DFT results

Q³ α-cristobalite SiO2(101) surface (4.9 SiOH nm⁻²), band of the Mo-O stretch of O bonded to Mo and Si (mixed with the Si-O stretch of O bonded to Mo and Si; one mode per cell) at the reacting site before the step O-MoCl4* + NH3 → O-MoCl3(NH2)* + HCl (earlier: MoCl5 binds at O-H and loses Cl as HCl), 1.6 nm² surface cell; PBEsol (remark: such values missed their lab check in r2SCAN+rVV10); harm. freq.: 949 cm⁻¹
Si(100)-(2×1), with one H on each dimer atom, band of the symmetric C-H stretch of CH3 bonded to Si (3 modes per cell) at the reacting site after the step Si-H* + SiMe3(NMe2) → Si-SiMe3* + HNMe2, 1.2 nm² cell; PBEsol (remark: the product may have lower forms); intensity-weighted centroid of the harmonic frequencies: 2943 cm⁻¹